Calculated properties

TaVH(010) in Fdd2, 9.1 Å film by LDA → vacuum work function 4.67 eV
3R-CaSi2(11-20) in R-3m, 9.5 Å film by WC → vacuum work function 3.67 eV